Calculated properties

[r2SCAN+SOC] (110)-oriented cubic intermetallic ScHfIrCo surface [F4̄3m], 4.5 Å film: work function Φ = 3.91 eV
[HISS] rhombohedral Hf₂S₃ (hafnium sulfide) [R3̄], (112̄0) slab, 12.1 Å film: work function Φ = 4.31 eV
[DFT-LDA] (110)-oriented tetragonal intermetallic Nb₅Cu surface [P4/mmm], 9.3 Å film: work function Φ = 4.33 eV
[optPBE-vdW] monoclinic S₃Se₅Sn₃V [Pm], isolated sheet, 1 layer: work function Φ = 5.79 eV
[HSEsol] orthorhombic HfZr₂N (hafnium zirconium nitride) [Cmc2₁], (100) slab, 8.0 Å film: work function Φ = 3.08 eV
[r2SCAN meta-GGA] rhombohedral Ag₂MoBr₆ (silver molybdenum bromide) [R3̄], isolated sheet, 1 layer: work function Φ = 6.32 eV
[WC] hexagonal Ba₃CrN₃ (barium chromium nitride) [P6₃/m], (0001) slab, 13.5 Å film: work function Φ = 1.21 eV
[r2SCAN meta-GGA] TaAlB [Cmcm], (001) surface, 4.6 Å film: work function Φ = 4.13 eV
[DFT (PBEsol)] (100)-oriented tetragonal intermetallic U₂Rh₂In surface [P4/mbm], 7.5 Å film: work function Φ = 3.28 eV
[r2SCAN meta-GGA] ScInTe₂ (scandium indium telluride), slab model of the (101̄0) surface, about 11 Å thick (on the ordered crystal's own axes), with Tl for the outermost In: work function Φ = 3.62 eV
[DFT (PBEsol)] ScFeC2 [P4/nmm], (100) surface, 5.0 Å film: work function Φ = 3.97 eV
[r2SCAN meta-GGA] intermetallic HgSnBi₂, slab model of the (112̄0) surface, about 9 Å thick ({110} on the underlying cubic axes), with Mg for the outermost Hg: work function Φ = 4.25 eV
[HSE06 hybrid DFT] (110)-oriented tetragonal intermetallic Hf₅Fe₄Zn surface [P4/mmm], 8.8 Å film: work function Φ = 4.40 eV
[r2SCAN meta-GGA] (110)-oriented tetragonal intermetallic V₄CrMn surface [P4/mmm], 4.1 Å film: work function Φ = 4.63 eV
[DFT (PBEsol)] (101)-oriented tetragonal intermetallic Ag₉Cu surface [P4/m], 13.5 Å film: work function Φ = 4.28 eV
[HSE06 hybrid DFT] (001)-oriented tetragonal intermetallic V₄Al₅ surface [I4/mmm], 5.3 Å film: work function Φ = 4.31 eV